Simulation summary

| compound | space group | functional | remark | formation energy [eV/atom] |
|---|---|---|---|---|
| BaBiSr | #44 | RPBE | doubtful: it includes the strain energy of another functional's geometry | -0.7 |
| Co6Ge6Mg | #191 | DFT-LDA | doubtful: it includes the strain energy of another functional's geometry | -0.2 |
| PdPtSi | #119 | MACE-MPA-0 (machine-learned potential) | doubtful | -0.7 |
| Fe3Sn | #225 | MACE-MPA-0 (machine-learned potential) | - | 0.1 |
| InGa2Al3As4P2 | P1 | optB88-vdW | doubtful: it includes the strain energy of another functional's geometry | -0.5 |
| YScB4 | Immm | MACE-MPA-0 (machine-learned potential) | - | -0.7 |
| L12 AgPt3 | Pm-3m | DFT (r2SCAN) | doubtful: it includes the strain energy of another functional's geometry | 0.0 |
| Ag6KLiSe4 | #8 | r2SCAN+rVV10 | doubtful: it includes the strain energy of another functional's geometry | -0.4 |